With SevenNet-0 (machine-learned potential), we obtain for CdZn5Se6 (space group P3m1) a heat of formation of -0.69 eV per atom.

Calculations on the (010) surface of Fe3Co2Ni (space group Cmmm) (17.5 Å film) with DFT (PBE) yield a work function Φ of 4.70 eV.

With DFT (PBEsol), we obtain for Cᵢ⁰ in alpha-molybdenum disilicide (27-atom cell, Si-rich growth conditions) a formation enthalpy of 4.31 eV.

Calculations on the (10-10) C14 Ni₃SiW₂ surface (film 4.1 angstroms in thickness) with DFT (PBE) yield an electronic DOS in a window of about ±0.2 eV centered on the Fermi energy of 1.298 states/eV per atom.